crystal & symmetry & method & remark & formation energy [eV per atom] \\
\hline
In2AlGaTe4 & Cm & DFT (LDA) & doubtful: it includes the strain energy of another functional's geometry & -0.2 \\
Ta2NbC2Si & I4mm & MS0 & - & -0.2 \\